MACE-MPA-0 (machine-learned potential) predicts that GeBiSbSe4 [I-4m2] has a lowest zone-center optical phonon frequency (negative if imaginary) of -120.8 cm-1.